Computed values

With DFT (r2SCAN), we obtain for SrPr2Si2S8 (space group #9) (remark: 4f moments left out) a net magnetic moment μ of 0.00 μB/atom. Calculations on NaZn2GaTe4 (space group I-42m) with r2SCAN+rVV10 yield a net magnetic moment μ of 0.00 μB/atom.